We ran PBEsol on ordered AlAs₀.₅Sb₀.₅ (space group P4̄m2, tetragonal) (biaxial ε_∥ = +3%, (001) plane) and found that its strain normal to the (001) plane is -3.138 %.

We ran PBE on Ruddlesden-Popper Zr₂Ba₃S₇ (space group I4/mmm, tetragonal) (biaxial ε_∥ = -2.4%, (001) plane) and found that its strain normal to the (001) plane is 1.446 %.

We ran LDA on γ-Nb₄N₃ (biaxial ε_∥ = -2.4%, (001) plane) and found that its strain normal to the (001) plane is 1.084 %.

When In₂BiSbTe₆ (space group R3m, rhombohedral) (biaxial ε_∥ = +2%, (001) plane) is calculated with PBE+D3(BJ), the strain normal to the (001) plane is -2.793 %.

We ran PBEsol on barium lead tin oxide (Ba₂PbSnO₆) (space group P4/mmm, tetragonal) (biaxial ε_∥ = -2.25%, (001) plane) and found that its strain normal to the (001) plane is 1.337 %.

When Ba2LiScO4 (space group P4/mmm) (-0.5% biaxial strain in the (001) plane) is calculated with PBEsol, the strain normal to the (001) plane is 0.240 %.

We ran PBE on strontium titanium ruthenium oxide (Sr₂TiRuO₆) (space group I4/m, tetragonal) (biaxial ε_∥ = -0.5%, (001) plane) and found that its strain normal to the (001) plane is 0.372 %.

When manganese oxide (MnO₂) (space group P4₂nm, tetragonal) (biaxial ε_∥ = -1%, (001) plane) is calculated with PBE, the strain normal to the (001) plane is 0.777 %.

We ran PBEsol on barium zirconium telluride (Ba₂ZrTe₄) (space group I4/mmm, tetragonal) (biaxial ε_∥ = -1.6%, (001) plane) and found that its strain normal to the (001) plane is 1.103 %.

When ThCr2Si2-type Ru₂BaAs₂ (space group I4/mmm, tetragonal) (biaxial ε_∥ = -1.5%, (001) plane) is calculated with PBE, the strain normal to the (001) plane is 2.008 %.

We ran LDA on the Fe-Co compound Fe₂Co₅ (space group I4/mmm, tetragonal) (biaxial ε_∥ = -0.5%, (001) plane) (remark: doubtful) and found that its strain normal to the (001) plane is 0.443 %.

When barium titanium tantalum oxide (Ba₂TiTaO₆) (space group P4/mmm, tetragonal) (biaxial ε_∥ = -1%, (001) plane) is calculated with PBEsol, the strain normal to the (001) plane is 0.661 %.

We ran PBE on ordered Sc₀.₆In₀.₄N (space group I4/mmm, tetragonal) (biaxial ε_∥ = +1%, (001) plane) and found that its strain normal to the (001) plane is -0.795 %.

We ran PBEsol on terbium telluride (TbTe₂) (space group P4/nmm, tetragonal) (biaxial ε_∥ = +1.5%, (001) plane) and found that its strain normal to the (001) plane is -0.986 %.

We ran PBEsol on Y₃Si₆N₁₁ (space group P4bm, tetragonal) (biaxial ε_∥ = +0.5%, (001) plane) and found that its strain normal to the (001) plane is -0.179 %.

When ordered In₀.₅Sc₀.₅N (space group P4̄m2, tetragonal) (biaxial ε_∥ = +1%, (001) plane) is calculated with PBEsol, the strain normal to the (001) plane is -1.512 %.